With DFT-r2SCAN, we obtain for Mg2CdZn3Te6 (P3m1) a lattice constant a of 4.445 Å, a lattice constant c of 21.97 Å, a density of 4.959 g/cm³ and a mean distance to the nearest neighbour of 2.706 Å.
Calculations on GaAl3N4 (P3m1) (+1.5% strain applied along the [0001] axis) with DFT-r2SCAN yield a lattice constant a of 3.117 Å, a lattice constant c of 10.22 Å, a density of 3.990 g/cm³, a mean distance to the nearest neighbour of 1.904 Å, a shortest distance from Al to its first shell of neighbours of 1.897 Å and a longest distance from Al to its first shell of neighbours of 1.911 Å.
Calculations on Pb3SnSe4 (R-3m) ((0001) plane strained biaxially by -3%) with DFT-r2SCAN yield a lattice constant a of 4.210 Å, a lattice constant c of 43.85 Å, a density of 7.817 g/cm³, a mean distance to the nearest neighbour of 3.030 Å, a shortest distance from Sn to its first shell of neighbours of 2.990 Å and a longest distance from Sn to its first shell of neighbours of 2.990 Å.
With DFT-r2SCAN, we obtain for Cd4Hg2S3TeSe2 (Cm) ((001) plane strained biaxially by -2.4%) a lattice constant a of 21.80 Å, a lattice constant b of 4.210 Å, a lattice constant c of 7.187 Å, a density of 6.205 g/cm³, a mean distance to the nearest neighbour of 2.564 Å and a shortest distance from Te to its first shell of neighbours of 2.755 Å.
With DFT-r2SCAN, we obtain for Cd3Se2Te (P3m1) a lattice constant a of 4.438 Å, a lattice constant c of 10.87 Å, a density of 5.579 g/cm³ and a mean distance to the nearest neighbour of 2.683 Å.
Calculations on TaNb2CN2 (Cm) with DFT-r2SCAN yield a lattice constant a of 7.722 Å, a lattice constant b of 2.983 Å, a lattice constant c of 5.899 Å, a density of 10.21 g/cm³, a mean distance to the nearest neighbour of 2.232 Å and a β of the conventional cell of 103.0 °.
With DFT-PBEsol, we obtain for Ga2Al3As5 (Cm) (under 4 GPa) a lattice constant a of 13.07 Å, a lattice constant b of 3.944 Å, a lattice constant c of 9.655 Å, a density of 4.562 g/cm³, a mean distance to the nearest neighbour of 2.412 Å and a shortest distance from As to its first shell of neighbours of 2.410 Å.
Calculations on Sc3GaSi2 (Immm) with DFT-r2SCAN yield a lattice constant a of 3.871 Å, a lattice constant b of 4.017 Å, a lattice constant c of 14.36 Å, a density of 3.879 g/cm³, a mean distance to the nearest neighbour of 2.748 Å and a mean distance from Ga to its 8 nearest neighbours of 2.763 Å.
With DFT-r2SCAN, we obtain for Na2Li2SnO4 (C2/m) (+1.5% strain applied along the [100] axis) a lattice constant a of 11.10 Å, a lattice constant b of 3.181 Å, a lattice constant c of 7.711 Å, a density of 3.760 g/cm³, a mean distance to the nearest neighbour of 2.039 Å and a shortest distance from Sn to its first shell of neighbours of 2.044 Å.
Calculations on RuMoCN (Amm2) with DFT-r2SCAN yield a lattice constant a of 2.912 Å, a lattice constant b of 5.584 Å, a lattice constant c of 9.894 Å, a density of 9.210 g/cm³ and a mean distance to the nearest neighbour of 2.095 Å.
With DFT-r2SCAN, we obtain for Sc2BiSbO8 (Cmmm) a lattice constant a of 6.675 Å, a lattice constant b of 6.933 Å, a lattice constant c of 6.444 Å, a density of 6.110 g/cm³ and a mean distance to the nearest neighbour of 2.023 Å.
With DFT-r2SCAN, we obtain for In3Al2N2P3 (R3m) (+1.2% strain applied along the [1-100] axis) a lattice constant a of 3.821 Å, a lattice constant c of 46.37 Å, a density of 4.450 g/cm³, a mean distance to the nearest neighbour of 2.216 Å, a shortest distance from Al to its first shell of neighbours of 1.870 Å and a longest distance from Al to its first shell of neighbours of 2.348 Å.